Calculated properties

When PtNi2(100) surface [C2/m] (t_film = 3.9 Å) is calculated with PBEsol, the net magnetic moment μ is 0.7 μ_B/atom.
When Cu substituting for Pt (CuPt) (12-fold site) in CaPt7Bi2P2 [I4/mmm] (1/14 substitution) is calculated with r2SCAN, the substitutional energy is 0.9 eV.